{"compound": "Bi2VSbO8", "space_group": "I-4", "method": "HSE", "mean atomic volume [Å³ per atom]": 13.2}